Calculated properties

## orthorhombic Ir3Ru3ZrHf2Sc3 (Imm2)
PET-OMat-S (machine-learned potential) results
G_H: 85.38 GPa
Hill Young's modulus E_H: 220.6 GPa
maximum zone-centre vibrational frequency of the computational cell: 282.3 1/cm
energy of mixing ΔE_mix (reference states: ScZrRuIr and ScHfRuIr, both in space group F-43m): 0.598 meV per atom
polycrystalline Poisson's ratio ν (Hill average): 0.292
polycrystalline P-wave velocity: 4.944 km s⁻¹

## monoclinic Mg3Cd3Se5Te (Cm)
PET-MAD-S 1.6+D3(BJ) (machine-learned potential) results
G_H: 15.86 GPa
Hill Young's modulus E_H: 42.83 GPa
maximum zone-centre vibrational frequency of the computational cell: 307.3 1/cm
polycrystalline Poisson's ratio ν (Hill average): 0.350
polycrystalline P-wave velocity: 3.869 km s⁻¹
aggregate shear-wave velocity V_S: 1.860 km s⁻¹

## monoclinic MnV10 (C2/m)
SevenNet-l3i5 (machine-learned potential) results
G_H: 52.19 GPa
Hill Young's modulus E_H: 142.8 GPa
polycrystalline Poisson's ratio ν (Hill average): 0.368
polycrystalline P-wave velocity: 6.242 km s⁻¹
aggregate shear-wave velocity V_S: 2.849 km s⁻¹
θ_D from the mean sound velocity: 404.0 K

## orthorhombic Pb2Co3Ir3Mn3Si (Imm2)
MACE-MPA-0 (machine-learned potential) results
remark: doubtful: it relaxed to a cell whose proportions differ from the given one's by over 8%
G_H: 52.68 GPa
Hill Young's modulus E_H: 143.6 GPa
maximum zone-centre vibrational frequency of the computational cell: 335.1 1/cm
energy of mixing ΔE_mix (reference states: MnIrCoPb and MnIrCoSi, both in space group F-43m): -16.51 meV per atom
polycrystalline Poisson's ratio ν (Hill average): 0.363
polycrystalline P-wave velocity: 4.378 km s⁻¹